Calculated properties

Within HSE06, wolframite-type gallium tantalate (remark: without LO-TO splitting) is found to have a highest-frequency Γ mode without LO–TO splitting of 851 cm⁻¹.